Computed values

r2SCAN predicts that amorphous Ta0.6Al0.24Ge0.16O2.18 (remark: a learned potential made the glass) has a static dielectric constant of 14.763.